Simulation summary

| Crystal | Theory | Remark | Reaction energy at infinite separation of the adsorbed species [eV] |
|---|---|---|---|
| the reaction C2H2* → 2 CH* on Si-terminated PtSi(011) (axes b < a < c) | RPBE//rev-vdW-DF2 | not checked against measurements; the surface itself rearranges | 2.06 |